Simulation summary

Task: estimate the r2SCAN result for CuAuAl2O4 (P-6m2) (1 + 1 superlattice).
Answer: enthalpy of formation -2.23 eV atom⁻¹

Task: estimate the HSE06 result for MgPb2SnTe4 (P2/m, no. 10) (remark: doubtful: it includes the strain energy of another functional's geometry).
Answer: enthalpy of formation -0.53 eV atom⁻¹